DFT results

We ran DFT-r2SCAN on neutral antisite Sb on the Ti sublattice in TiSb2 in I4/mcm (24-site supercell) and found that its mean outward shift of the defect site's first shell of neighbours is 0.107 Å and its largest shift of a host atom is 0.173 Å.

We ran DFT-r2SCAN on a neutral S vacancy defect (next to 3 Cd and 1 Zn) in Zn2HgCd2S5 in R3m (30-site supercell) and found that its mean outward shift of the defect site's first shell of neighbours is -0.320 Å and its largest shift of a host atom is 0.513 Å.